Calculated properties

Calculations on tetragonal Zn2GeSe4 in #121 with DFT-r2SCAN yield a size of the Ge NMR quadrupolar coupling CQ of 1.14 MHz, a frequency of the uppermost Ge NQR line of 0.189 MHz, a principal component of the electric field gradient at the selenium site of 29.0 ×10²¹ V/m² and an EFG asymmetry (Se) of 0.65.
With DFT-r2SCAN, we obtain for monoclinic Sr2Mg2Au in #15 a size of the Mg NMR quadrupolar coupling CQ of 4.68 MHz and a frequency of the uppermost Mg NQR line of 1.35 MHz.
With r²SCAN+rVV10, we obtain for orthorhombic Bi2ZrS5 in #63 a size of the Zr NMR quadrupolar coupling CQ of 31.5 MHz and a frequency of the uppermost Zr NQR line of 8.56 MHz.
Calculations on tetragonal CaHfNi2 in #123 with DFT-r2SCAN yield a size of the Hf NMR quadrupolar coupling CQ of 1485 MHz, a frequency of the uppermost Hf NQR line of 318 MHz, a principal component of the electric field gradient at the nickel site of -4.05 ×10²¹ V/m², an EFG asymmetry (Ni) of 0.00, a size of the Ni NMR quadrupolar coupling CQ of 15.9 MHz and a frequency of the uppermost Ni NQR line of 7.93 MHz.
Calculations on tetragonal ScRu2In in #123 with DFT-r2SCAN yield a size of the Ru NMR quadrupolar coupling CQ of 29.8 MHz, a frequency of the uppermost Ru NQR line of 8.82 MHz, a principal component of the electric field gradient at the indium site of 5.96 ×10²¹ V/m², an EFG asymmetry (In) of 0.00, a size of the In NMR quadrupolar coupling CQ of 111 MHz and a frequency of the uppermost In NQR line of 18.5 MHz.
Calculations on tetragonal Mg6CrVO8 in #123 with r²SCAN+U yield a size of the V NMR quadrupolar coupling CQ of 0.051 MHz and a frequency of the uppermost V NQR line of 0.011 MHz.
Calculations on LaZnF5 in C2/c with DFT-r2SCAN yield a size of the Zn NMR quadrupolar coupling CQ of 14.2 MHz and a frequency of the uppermost Zn NQR line of 4.05 MHz.
Calculations on cubic Rb2HgNiF6 in #225 with r²SCAN+U yield a size of the Ni NMR quadrupolar coupling CQ of 0.096 MHz, a frequency of the uppermost Ni NQR line of 0.048 MHz, a principal component of the electric field gradient at the fluorine site of 11.2 ×10²¹ V/m² and an EFG asymmetry (F) of 0.00.
Calculations on monoclinic ZnScMo3O8 in #9 with r²SCAN+U yield a size of the Sc NMR quadrupolar coupling CQ of 6.69 MHz and a frequency of the uppermost Sc NQR line of 1.30 MHz.
Calculations on KZnVCl6 in C2/c with r²SCAN+U+rVV10 yield a size of the Zn NMR quadrupolar coupling CQ of 3.12 MHz, a frequency of the uppermost Zn NQR line of 0.933 MHz, a principal component of the electric field gradient at the vanadium site of 6.68 ×10²¹ V/m², an EFG asymmetry (V) of 0.86, a size of the V NMR quadrupolar coupling CQ of 8.40 MHz and a frequency of the uppermost V NQR line of 1.66 MHz.
Calculations on triclinic Mg2Ta2O7 in #2 with DFT-r2SCAN yield a size of the Ta NMR quadrupolar coupling CQ of 716 MHz and a frequency of the uppermost Ta NQR line of 141 MHz.
Calculations on rhombohedral MgSi(BO3)2 in #148 with DFT-r2SCAN yield a size of the O NMR quadrupolar coupling CQ of 5.22 MHz and a frequency of the uppermost O NQR line of 1.41 MHz.